| crystal | space group | system | theory | result |
|---|---|---|---|---|
| monoclinic ScNa3F6 | - | (001) surface plane, slab thickness = 12.2 Å | HISS | calculated min. direct gap 9.258 eV |
| CoFe2 | I4/mmm, tetragonal | (110) surface plane, slab thickness = 4.0 Å | DFT (PBEsol) | total magnetic moment per atom 2.38 μB/atom |
| NiCoFeB3 | Cm, monoclinic | Li(Ni) (site 2 of 2), 1 in every 6 substituted | r2SCAN meta-GGA | average DOS within approximately ±0.4 eV of the Fermi level 0.366 states/eV per atom |
| Pb2CGe | R3m | (11-20) surface, 4.0 Å film | DFT (PBEsol) | ionization energy 4.46 eV |